Calculated properties

antimony arsenide (SbAs) [No. 160]
functional: r2SCAN+rVV10
magnitude of C_Q(As): 24.9 MHz
As NQR frequency ν_NQR (highest line): 12.4 MHz